Simulation summary

amorphous InGaZnO4 (cooled at 270 K/ps), Zn atom (bonded to 3 O; to 4 O without the defect; 2.34 Å from the defect) at an O vacancy holding two H (charge 0; as two H on metals; the missing O was bonded to 2 In, 1 Ga and 1 Zn; nearest metals Ga at 1.8 Å, In at 2.2 Å, In at 2.3 Å, Zn at 2.3 Å and In at 3.6 Å) | HSE06 on r2SCAN geometries (remark: such values missed their lab check; a learned potential made the glass) | nuclear quadrupole coupling constant C_Q of ⁶⁷Zn 47.8 MHz